We ran MACE-MPA-0 (machine-learned potential) on Cu substituting for Pd (site 1 of 5) in MgVPd14 (space group P4/mmm) (1 in 28) and found that its substitution energy E$_{sub}$ is -0.09 eV. We ran hybrid DFT (HSE06) on Zn incorporated on the As sublattice in PtLaAs (space group P6$_{3}$/mmc) (1 out of 12) and found that its substitution energy E$_{sub}$ is 2.13 eV. We ran DFT (r2SCAN) on Au substituting for Bi (5-fold site) in BaAg2Bi2 (space group Cmme) (1 in 12) and found that its substitution energy E$_{sub}$ is 0.38 eV. We ran hybrid DFT (HSE06) on Al incorporated on the Zn sublattice (site 4 of 5) in Zn$_{7}$PtSr$_{2}$ (space group C222) (1 out of 21) (remark: doubtful) and found that its substitution energy E$_{sub}$ is -0.05 eV. We ran r²SCAN+SOC on Ag incorporated on the In sublattice (11-fold site) in In$_{5}$PtCa (space group P4/mmm) (1 out of 20) (remark: doubtful: it includes the strain energy of another functional's geometry) and found that its substitution energy E$_{sub}$ is 0.33 eV. We ran DFT (PBEsol) on Si incorporated on the As sublattice in ZnCsAs (space group C2/m) (1 out of 12) and found that its substitution energy E$_{sub}$ is 1.78 eV. We ran WC on Li incorporated on the Nb sublattice in A15 niobium-germanium (1 out of 24) (remark: doubtful: it includes the strain energy of another functional's geometry) and found that its substitution energy E$_{sub}$ is 0.66 eV. When Hg incorporated on the In sublattice in GaInO$_{3}$ II (1 out of 8) is calculated with DFT (r2SCAN), the substitution energy E$_{sub}$ is 5.17 eV. We ran PET-OMat-S (machine-learned potential) on Rh incorporated on the Si sublattice in fluorite-type nickel disilicide (1 out of 32) and found that its substitution energy E$_{sub}$ is -0.95 eV. When Au substituting for Pt (site 1 of 5) in VPt14Zn (space group P4/mmm) (1 in 28) is calculated with r²SCAN+rVV10, the substitution energy E$_{sub}$ is 0.00 eV. When Ge incorporated on the Si sublattice in La$_{5}$Si$_{2}$Sb (space group Fmmm) (1 out of 8) is calculated with DFT (r2SCAN) (remark: doubtful: it includes the strain energy of another functional's geometry), the substitution energy E$_{sub}$ is -0.35 eV. We ran r²SCAN+D3(BJ)-ATM on Cd incorporated on the Ag sublattice in Zn$_{2}$AgMg$_{4}$Sr (space group R$\bar{3}$m) (1 out of 4) and found that its substitution energy E$_{sub}$ is 0.20 eV. We ran vdW-DF on Te incorporated on the Se sublattice (site 3 of 3) in W$_{2}$Nb$_{2}$S$_{5}$Se$_{3}$ (space group P1) (1 out of 6) (remark: doubtful: it includes the strain energy of another functional's geometry) and found that its substitution energy E$_{sub}$ is 0.83 eV. When Ge incorporated on the Al sublattice in cubic antiperovskite AlLa$_{3}$N (1 out of 8) is calculated with hybrid DFT (HSE06), the substitution energy E$_{sub}$ is -0.72 eV. When Li incorporated on the Be sublattice in Be$_{2}$SrK$_{2}$F$_{8}$ (space group R$\bar{3}$m) (1 out of 8) is calculated with DFT (PBEsol), the substitution energy E$_{sub}$ is 5.38 eV. We ran r²SCAN+rVV10 on Fe substituting for Ru (next to 2 Al, 2 Rh, 4 Ru and 6 Ti) in Ti2Ru3RhAl2 (space group Pmm2) (1 in 12) (remark: doubtful: it includes the strain energy of another functional's geometry) and found that its substitution energy E$_{sub}$ is 1.31 eV. We ran DFT (PBEsol) on Ga incorporated on the Al sublattice (next to 6 Ni) in AlCuNiZr (space group P$\bar{3}$m1) (1 out of 8) and found that its substitution energy E$_{sub}$ is 0.14 eV. When Zn incorporated on the Pd sublattice in GaInPd$_{4}$Nb$_{2}$ (space group Pmmm) (1 out of 16) is calculated with r²SCAN+SOC (remark: doubtful: it includes the strain energy of another functional's geometry), the substitution energy E$_{sub}$ is 0.87 eV. We ran r²SCAN+SOC on Ca incorporated on the Ba sublattice in Sn$_{3}$Pd$_{4}$LaBa$_{2}$ (space group C222) (1 out of 6) (remark: doubtful: it includes the strain energy of another functional's geometry) and found that its substitution energy E$_{sub}$ is 0.26 eV. We ran DFT (PBEsol) on Zr incorporated on the Ta sublattice (14-fold site) in Mo$_{3}$Ta$_{4}$ (space group I4/mmm) (1 out of 20) and found that its substitution energy E$_{sub}$ is 0.63 eV. We ran rVV10 on Ge substituting for Ga in beta-GaS (space group P63/mmc) (1 in 16) (remark: doubtful) and found that its substitution energy E$_{sub}$ is 1.70 eV. We ran MACE-MPA-0 (machine-learned potential) on P incorporated on the Si sublattice (site 2 of 9) in GeSi$_{9}$C$_{2}$ (space group Pmm2) (1 out of 36) (remark: doubtful: it relaxed to a cell whose proportions differ from the given one's by over 8%) and found that its substitution energy E$_{sub}$ is -0.56 eV. When P incorporated on the As sublattice (next to 6 Hf) in Bi$_{2}$ZrHf$_{3}$As$_{2}$ (space group P3m1) (1 out of 8) is calculated with DFT (PBEsol), the substitution energy E$_{sub}$ is -0.89 eV. When Ta substituting for Sc in ScCo3B2 (space group P6/mmm) (1 in 6) is calculated with PET-MAD-S 1.6 (machine-learned potential), the substitution energy E$_{sub}$ is 0.75 eV.